Sr2Au6ZnSn (space group C2/m)
functional: r²SCAN
interband part of Im ε(ω) at a photon energy of 3 eV: 5.4
interband part of Im ε(ω) at a photon energy of 5 eV: 4.5

Zr6CoP2 (space group #189)
functional: r²SCAN
formation energy from the elements: -0.8 eV per atom

NaBa3Sm3Si6O20 (space group #40)
functional: r²SCAN
splitting of the top two valence bands: 0.00 eV

K6PdAs2 (space group #166)
functional: HSE06
theoretical direct gap Eg^dir: 0.51 eV
theoretical Eg^SOC: 0.43 eV
theoretical direct band gap with SOC: 0.43 eV

NaSbTeSe (space group #160)
functional: r2SCAN+rVV10
conduction-band density-of-states effective mass: 0.25 m_0
effective density of states in the conduction band at 300 K: 3.2e+18 per cm³
energy separation between the two lowest conduction bands: 0.77 eV
valence-band hole effective mass: 0.70 m_0
density of states effective mass of holes: 5.0 m_0
valence band effective density of states Nv at 300 K: 2.8e+20 per cm³

Ca3Pd8Au (space group #160)
functional: r²SCAN
interband part of Im ε(ω) at a photon energy of 3 eV: 10
interband part of Im ε(ω) at a photon energy of 5 eV: 5.2

NbIr4Zn3 (space group #123)
functional: r²SCAN
average interband ε₂ between 800 and 2500 nm: 18

MnPd2Ag (space group #123)
functional: r²SCAN
largest local spin moment inside an integration sphere: 4.10 μB

Tl3BiCl6 (space group #84)
functional: r2SCAN shifted to the HSE06 gap + spin-orbit coupling
refractive index perpendicular to the c axis at 589 nm: 2.36
refractive index nc at 589 nm: 2.32

SrCaZr2O6 (space group #65)
functional: r2SCAN shifted to the HSE06 gap
long-wavelength refractive index: 1.98
electronic part of the relative permittivity (εel): 3.94
RI at 589 nm: 2.02
long-wavelength Δn: 0.018
double refraction for 589 nm light: 0.018
Abbe number Vd: 37

Mg2InBi2 (space group P4/mbm)
functional: r2SCAN+rVV10
volume: 27 Å³ per atom

RbEu2F8 (space group #12)
functional: r²SCAN
mean atoms-in-molecules (AIM) basin volume for Rb: 24.1 Å^3
mean atoms-in-molecules (AIM) basin volume for Eu: 13.5 Å^3
mean atoms-in-molecules (AIM) basin volume for F: 14.3 Å^3

MgAu6Zn5 (space group #71)
functional: r²SCAN
unscreened Drude plasma frequency ħω_p: 8.34 eV
minimum Drude plasma frequency over polarization directions: 7.91 eV
LSPR quality factor −ε′/ε″ (λ = 633 nm): 0.85
solar absorptance at zero transmittance: 18 %
VLT (10 nm film): 22 %
width of the hyperbolic region: 0.00 eV

Sr2Mn3As2O2 (space group #139)
functional: r²SCAN
Vzz at the Sr nucleus: -0.27 ×10²¹ V/m²
EFG asymmetry parameter η at the Sr site: 0.81
abs(CQ) for Sr: 1.98 MHz
highest-frequency Sr NQR line: 0.312 MHz
Vzz at the As nucleus: -0.39 ×10²¹ V/m²
EFG asymmetry parameter η at the As site: 0.16

DySe2 (space group #129)
functional: r²SCAN
shear modulus: 39.9 GPa
Young's modulus E: 103 GPa
Poisson's ratio σ: 0.30
density ρ: 7.80 g cm⁻³
bulk modulus −V(∂P/∂V): 84.2 GPa
universal anisotropy index A^U: 0.24

α-Li5AlO4
functional: r2SCAN shifted to the HSE06 gap
energy at which direct absorption first reaches 1 per micrometre: 6.78 eV
theoretical absorption onset relative to the band gap: 0.15 eV
energy at which direct absorption first reaches 10 per micrometre: 7.19 eV
linear absorption coefficient (direct transitions, 589 nm): 0.00 per μm
ideal solar cell efficiency for a 0.5 μm thick absorber with direct absorption only: 0.0 %

Ba2RhTeO6 (space group #166)
functional: r²SCAN
conduction-band density-of-states effective mass: 4.3 m_0
effective density of states in the conduction band at 300 K: 2.2e+20 per cm³
energy separation between the two lowest conduction bands: 0.11 eV
valence-band hole effective mass: 0.40 m_0
density of states effective mass of holes: 0.50 m_0
valence band effective density of states Nv at 300 K: 8.9e+18 per cm³

CsAgBeF4 (space group #11)
functional: r²SCAN
energy above the hull (EAH): 1 meV per atom
cohesive energy Ec: 4.30 eV per atom
density ρ: 4.80 g cm⁻³

TaNi2Ir (space group Cmcm)
functional: r²SCAN
interband part of Im ε(ω) at a photon energy of 0.5 eV: 38
interband part of Im ε(ω) at a photon energy of 0.75 eV: 35
interband part of Im ε(ω) at a photon energy of 1 eV: 39
interband part of Im ε(ω) at a photon energy of 1.25 eV: 47
interband part of Im ε(ω) at a photon energy of 1.5 eV: 45
interband part of Im ε(ω) at a photon energy of 2 eV: 33

Ni9Al2Sn (space group #123)
functional: r²SCAN
Ni 3d partial density of states at the Fermi level per eV per Ni atom: 0.67
Al 3p partial density of states at the Fermi level per eV per Al atom: 0.13
Sn 5s partial density of states at the Fermi level per eV per Sn atom: 0.075
Sn 5p partial density of states at the Fermi level per eV per Sn atom: 0.16

C18H15NO4 (space group #2)
functional: r2SCAN+rVV10
Vzz at the N nucleus: -6.81 ×10²¹ V/m²
EFG asymmetry parameter η at the N site: 0.34
abs(CQ) for N: 3.37 MHz
highest-frequency N NQR line: 2.81 MHz

Ti3Se (space group #63)
functional: r²SCAN
shear modulus: 68.7 GPa
Young's modulus E: 176 GPa
Poisson's ratio σ: 0.28
density ρ: 5.67 g cm⁻³
bulk modulus −V(∂P/∂V): 135 GPa
universal anisotropy index A^U: 0.19

Cu6IrO8Br (space group #225)
functional: HSE06
theoretical electronic band gap: 2.5 eV

BaMoF6 (space group #2)
functional: r2SCAN+U
C11: 78.7 GPa
C12: 28.4 GPa
C13: 29.8 GPa
C22: 63.2 GPa
C23: 33.2 GPa
C33: 67.3 GPa